Simulation summary

- BaSrHfTiO6 [F-43m, cubic]: WC (remark: doubtful: it includes the strain energy of another functional's geometry) alloy formation enthalpy from the R3m parent compounds BaSrTi2O6 and BaSrHf2O6 1.671 meV atom⁻¹